According to DFT-r2SCAN, Pd5Ba in No. 191 has a London penetration depth without defects in r2SCAN, with any correction for spin-orbit coupling of 55 nm, a coherence length without defects in r2SCAN, with any correction for spin-orbit coupling of 3070 nm, a product of λ and the phonons' mean square energy of 55.6 meV² and a logarithmic mean energy of the phonons that couple in r2SCAN, with any correction for spin-orbit coupling of 9.5 meV.
According to DFT-r2SCAN, Zr4BN2 in Cmcm has a London penetration depth without defects in r2SCAN, with any correction for spin-orbit coupling of 80 nm, a coherence length without defects in r2SCAN, with any correction for spin-orbit coupling of 2359 nm, a product of λ and the phonons' mean square energy in r2SCAN, with any correction for spin-orbit coupling of 482 meV², a logarithmic mean energy of the phonons that couple in r2SCAN, with any correction for spin-orbit coupling of 27.7 meV and a thermodynamic critical field at 0 K of 1 mT.
According to DFT-r2SCAN, NiLaSi2 in No. 63 has a London penetration depth without defects in r2SCAN, with any correction for spin-orbit coupling of 54 nm, a coherence length without defects in r2SCAN, with any correction for spin-orbit coupling of 1148 nm, a product of λ and the phonons' mean square energy in r2SCAN, with any correction for spin-orbit coupling of 274 meV² and a logarithmic mean energy of the phonons that couple in r2SCAN, with any correction for spin-orbit coupling of 21.6 meV.
According to DFT-r2SCAN, Ga6PdBa in No. 123 has a London penetration depth without defects in r2SCAN, with any correction for spin-orbit coupling of 46 nm, a coherence length without defects in r2SCAN, with any correction for spin-orbit coupling of 1123 nm, a product of λ and the phonons' mean square energy in r2SCAN, with any correction for spin-orbit coupling of 103 meV² and a logarithmic mean energy of the phonons that couple in r2SCAN, with any correction for spin-orbit coupling of 11.7 meV.
According to DFT-r2SCAN, Al2V3C in No. 213 has a London penetration depth without defects in r2SCAN, with any correction for spin-orbit coupling of 115 nm, a coherence length without defects in r2SCAN, with any correction for spin-orbit coupling of 432 nm, a product of λ and the phonons' mean square energy in r2SCAN, with any correction for spin-orbit coupling of 475 meV² and a logarithmic mean energy of the phonons that couple of 30.4 meV.
At the DFT-r2SCAN level, Zn3Rh2Ba in No. 63 shows a London penetration depth without defects in r2SCAN, with any correction for spin-orbit coupling of 94 nm, a coherence length without defects in r2SCAN, with any correction for spin-orbit coupling of 1551 nm, a product of λ and the phonons' mean square energy in r2SCAN, with any correction for spin-orbit coupling of 67 meV² and a logarithmic mean energy of the phonons that couple of 9.6 meV.
At the DFT-r2SCAN level, SmPd2Al3 in P6/mmm shows a London penetration depth without defects in r2SCAN, with any correction for spin-orbit coupling of 43 nm, a coherence length without defects in r2SCAN, with any correction for spin-orbit coupling of 1629 nm, a product of λ and the phonons' mean square energy of 169.3 meV² and a logarithmic mean energy of the phonons that couple in r2SCAN, with any correction for spin-orbit coupling of 16.0 meV.
At the DFT-r2SCAN level, Al3Pd2Y in No. 191 shows a London penetration depth without defects in r2SCAN, with any correction for spin-orbit coupling of 43 nm, a coherence length without defects in r2SCAN, with any correction for spin-orbit coupling of 1732 nm, a product of λ and the phonons' mean square energy in r2SCAN, with any correction for spin-orbit coupling of 176 meV² and a logarithmic mean energy of the phonons that couple in r2SCAN, with any correction for spin-orbit coupling of 17.0 meV.
According to DFT-r2SCAN, CaY3In4 in R-3m has a London penetration depth without defects in r2SCAN, with any correction for spin-orbit coupling of 65 nm, a coherence length without defects in r2SCAN, with any correction for spin-orbit coupling of 3137 nm, a product of λ and the phonons' mean square energy in r2SCAN, with any correction for spin-orbit coupling of 60 meV² and a logarithmic mean energy of the phonons that couple in r2SCAN, with any correction for spin-orbit coupling of 9.6 meV.
At the DFT-r2SCAN level, MoAl4 in Cm shows a London penetration depth without defects in r2SCAN, with any correction for spin-orbit coupling of 115 nm, a coherence length without defects in r2SCAN, with any correction for spin-orbit coupling of 454 nm, a product of λ and the phonons' mean square energy of 320.7 meV² and a logarithmic mean energy of the phonons that couple in r2SCAN, with any correction for spin-orbit coupling of 24.0 meV.
According to DFT-r2SCAN, PdNi2Si4 in No. 166 has a London penetration depth without defects in r2SCAN, with any correction for spin-orbit coupling of 39 nm, a coherence length without defects in r2SCAN, with any correction for spin-orbit coupling of 2104 nm, a product of λ and the phonons' mean square energy in r2SCAN, with any correction for spin-orbit coupling of 274 meV² and a logarithmic mean energy of the phonons that couple in r2SCAN, with any correction for spin-orbit coupling of 17.5 meV.
At the DFT-r2SCAN level, LaSrSi4 in No. 119 shows a London penetration depth without defects in r2SCAN, with any correction for spin-orbit coupling of 58 nm, a coherence length without defects in r2SCAN, with any correction for spin-orbit coupling of 1298 nm, a product of λ and the phonons' mean square energy in r2SCAN, with any correction for spin-orbit coupling of 267 meV² and a logarithmic mean energy of the phonons that couple in r2SCAN, with any correction for spin-orbit coupling of 20.5 meV.
According to DFT-r2SCAN, Ti3N2 in No. 167 has a London penetration depth without defects in r2SCAN, with any correction for spin-orbit coupling of 79 nm, a coherence length without defects in r2SCAN, with any correction for spin-orbit coupling of 973 nm, a product of λ and the phonons' mean square energy in r2SCAN, with any correction for spin-orbit coupling of 569 meV² and a logarithmic mean energy of the phonons that couple in r2SCAN, with any correction for spin-orbit coupling of 32.9 meV.
At the DFT-r2SCAN level, Ni8BaP4 in No. 87 shows a London penetration depth without defects in r2SCAN, with any correction for spin-orbit coupling of 79 nm, a coherence length without defects in r2SCAN, with any correction for spin-orbit coupling of 1441 nm, a product of λ and the phonons' mean square energy of 224 meV² and a logarithmic mean energy of the phonons that couple in r2SCAN, with any correction for spin-orbit coupling of 19.6 meV.
At the DFT-r2SCAN level, Zr2BS MAX phase shows a London penetration depth without defects in r2SCAN, with any correction for spin-orbit coupling of 57 nm, a coherence length without defects in r2SCAN, with any correction for spin-orbit coupling of 1629 nm, a product of λ and the phonons' mean square energy in r2SCAN, with any correction for spin-orbit coupling of 534 meV² and a logarithmic mean energy of the phonons that couple of 28.2 meV.
At the DFT-r2SCAN level, CaRuB in P4/nmm shows a London penetration depth without defects in r2SCAN, with any correction for spin-orbit coupling of 61 nm, a coherence length without defects in r2SCAN, with any correction for spin-orbit coupling of 2385 nm, a product of λ and the phonons' mean square energy in r2SCAN, with any correction for spin-orbit coupling of 361 meV² and a logarithmic mean energy of the phonons that couple in r2SCAN, with any correction for spin-orbit coupling of 20.5 meV.